Computed values

## TaNi₂Pd [No. 139]
r²SCAN results
net magnetic moment: 0.00 μB per atom

## Fe15Pd44Be [P4/m]
r²SCAN results
bulk modulus: 186 GPa